First-principles data

Crystal  Method  Remark  dNN(Ni–Ga), q = -2 [Å]  Ni Bader charge, charge state -2 [e]
an adatom of Ni on free-standing monolayer GaSe  HSE06  the same atoms are lower as another defect; such sites, shapes and spins missed their lab check  2.27  0.02